Simulation summary

HfTiRu (Cmcm) / MACE-MPA-0 (machine-learned potential) / V/N: 16.9 Å³ per atom
BaRhCu2 (R3m), (11-20) surface, 4.3 Å film / LDA / average DOS within approximately ±0.2 eV of the Fermi level: 0.589 states/eV per atom
ordered In₀.₂₅Ga₀.₇₅Sb (No. 221) / r²SCAN (remark: doubtful: the cell and its end members may not have kept one structure) / mixing energy relative to InSb and GaSb in the Fm-3m structure: 26.52 meV atom⁻¹
AgAsS (Pnma), (001) surface, 14.8 Å film / PBEsol / work function Φ: 4.71 eV
Nb₂PdS₂Se₄ (No. 12), neutral S antisite on the Se site (S_Se) (next to 2 Nb and 1 Pd), simulation box of 27 atoms / TM / average DOS within approximately ±0.4 eV of the Fermi level: 0.199 states/eV per atom
ferroelectric orthorhombic HfO₂, substitutional Sc impurity at the Hf site (Sc_Hf), 1 in every 8 substituted / TASK / total spin moment per cell: 0.997 μ_B / highest spin magnetic moment among all atomic sites: 0.411 μ_B
AlCsCl₄(100) slab (No. 62), d_slab = 11.6 Å / r²SCAN / CBM depth below vacuum: 1.23 eV
HfCoSi (I4/mmm), (100) surface, 9.2 Å film / PBEsol / average DOS within approximately ±0.2 eV of the Fermi level: 0.793 states/eV per atom